Calculated properties

DFT (r2SCAN) predicts that Si: silicon with 2 Cu and 1 H added, in charge state −1, structure ef4358 has an energy relative to the starting structure of -0.32 eV.